SrLaAgIn (F-43m) / hybrid DFT (HSE06) (remark: without LO-TO splitting) / highest-frequency Γ mode without LO–TO splitting 122 cm⁻¹